With GGA-PBEsol, we obtain for the Σ5 (001) twist grain boundary in diamond-cubic Si (remark: from thin grains and few k-points, so it can be tenths of an eV off) a calculated band-gap energy of 0.77 eV.

Calculations on a periodically ordered alloy containing 1 Sc_Al per 8 Al lattice sites in AlN (space group P63mc, #186) (hexagonal wurtzite, P3m1-symmetric Al7ScN8 cell with no net charge, shear deformation in the (10-10)[-12-10] system, otherwise stress-free) with HSE06 on r²SCAN geometries (remark: on a coarse k-mesh that may miss the band edges) yield an energy gap E_g at the strain where the r2SCAN stress is largest (top of the filled states to bottom of the empty states, vanishing if the solute adds free electrons or holes) of 4.75 eV.